amorphous Ga-Zn oxide (Ga:Zn = 1:5), Zn atom (bonded to 4 O; 3.91 Å from the defect) at an O vacancy (charge 0; the missing O was bonded to 1 Ga and 3 Zn; nearest metals Zn at 1.5 Å, Zn at 1.6 Å, Zn at 1.6 Å, Ga at 2.6 Å and Zn at 3.2 Å) / LAK on r2SCAN geometries (remark: such values missed their lab check; a learned potential made the glass) / C_Q(⁶⁷Zn): -19.7 MHz
amorphous Ga-Zn oxide (Ga:Zn = 1:2), Zn atom (bonded to 4 O at 1.93 to 2.05 Å), defect-free, quenched sample 3 / r2SCAN with semicore states (remark: such values missed their lab check; a learned potential made the glass) / C_Q(⁶⁷Zn): 40.9 MHz
amorphous In-Zn oxide (In:Zn = 1:5), Zn atom (neighbours O at 1.90, 1.97, 2.01 and 2.15 Å; nearest metal Zn at 2.70 Å; 2.72 Å from the defect) at an O vacancy (charge +2; the missing O was bonded to 4 Zn; nearest metals Zn at 1.7 Å, Zn at 2.4 Å, Zn at 2.7 Å, Zn at 2.9 Å and In at 3.1 Å) / HSE06 on r2SCAN geometries (remark: such values missed their lab check; a learned potential made the glass; includes a lasting rearrangement of the glass) / C_Q(⁶⁷Zn): -26.5 MHz / EFG tensor asymmetry: 0.68
amorphous GaZnO_x (Ga/Zn = 1/1), Zn atom (bonded to 3 O; to 4 O without the defect; 2.33 Å from the defect) at an O vacancy holding one H (charge -1; as H on metal; the missing O was bonded to 1 Ga and 2 Zn; nearest metals Ga at 1.7 Å, Zn at 2.0 Å, Zn at 2.3 Å, Zn at 2.8 Å and Ga at 3.6 Å) / HSE06 on r2SCAN geometries (remark: such values missed their lab check; a learned potential made the glass; it may ionize in a larger cell; metals trap two of the electrons) / C_Q(⁶⁷Zn): 46.1 MHz
amorphous InZnO_x (In/Zn = 1/3), Zn atom (bonded to 4 O at 1.90 to 2.21 Å), quenched structure 5, no defects / LAK on r2SCAN geometries (remark: such values missed their lab check; a learned potential made the glass) / C_Q(⁶⁷Zn): -29.2 MHz
amorphous InZnO_x (In/Zn = 2/1), Zn atom (bonded to 5 O at 1.86 to 2.39 Å), quenched structure 7, no defects / r2SCAN with semicore states (remark: such values missed their lab check; a learned potential made the glass) / C_Q(⁶⁷Zn): -31.5 MHz
amorphous InZnO_x (In/Zn = 1/2), Zn atom (bonded to 4 O at 1.93 to 1.99 Å), quenched structure 6, no defects / LAK on r2SCAN geometries (remark: such values missed their lab check; a learned potential made the glass) / C_Q(⁶⁷Zn): 17.0 MHz
a-InGaZnO (In:Ga:Zn = 1:1:4), Zn atom (bonded to 4 O at 1.91 to 2.00 Å), quenched structure 5, no defects / LAK on r2SCAN geometries (remark: such values missed their lab check; a learned potential made the glass) / C_Q(⁶⁷Zn): 20.9 MHz